Calculated properties

Q: What does r2SCAN+rVV10 give for Ag3SnGe3SiP6 (121) (I222) (remark: may be polar)?
A: The surface energy is 1.01 J/m².

Task: estimate the r2SCAN meta-GGA result for MnCoGe (Ima2).
Answer: volume 12.9 Å³ per atom

Task: estimate the r2SCAN, for the best-conducting or the mean polarisation result for Cu2SCl (R3m).
Answer: energy of the lowest plasmon for the best-conducting or the mean polarisation 2.08 eV

Q: What does r2SCAN meta-GGA give for Mg3B5C (P-62m)?
A: The energy of formation is -0.17 eV per atom.